{"compound": "Cu2CdSnSe3S", "space_group": "Cm", "system": "temperature: 300", "method": "Boltzmann equation in PET-MAD, on a structure that the potential relaxed and DFT didn't", "remark": "without scattering by electrons", "κ_lat along the b axis at 300 K from the phonon Boltzmann equation with a machine-learned potential [W/m-K]": 4.37, "MLIP-based BTE lattice thermal conductivity along c at 300 K [W/m-K]": 4.66}
{"compound": "BaMnTeO6", "space_group": "P312", "system": "temperature: 300", "method": "Boltzmann equation in PET-OMat, on a structure that the potential relaxed and DFT didn't", "remark": "without scattering by spins", "κ_lat along the b axis at 300 K from the phonon Boltzmann equation with a machine-learned potential [W/m-K]": 6.58, "MLIP-based BTE lattice thermal conductivity along c at 300 K [W/m-K]": 3.62}